Simulation summary

Task: estimate the r2SCAN+rVV10//rev-vdW-DF2 result for N adlayer on the Ru(10-15) surface (supercell area of 1.35 nm²) (remark: the surface itself rearranges).
Answer: average formation energy per adsorbate with respect to N₂ gas, 14.8 adsorbates/nm² -0.19 eV, average formation energy per adsorbate with respect to N₂ gas, 18.5 adsorbates/nm² 0.12 eV and average formation energy per adsorbate with respect to N₂ gas, 19.2 adsorbates/nm² 0.20 eV